Calculated properties

1. Hf4GeC2Bi [P-6m2], (11-20) surface, 5.0 Å film: PET-OMAD-S (machine-learned potential) E_surf 2.06 J/m2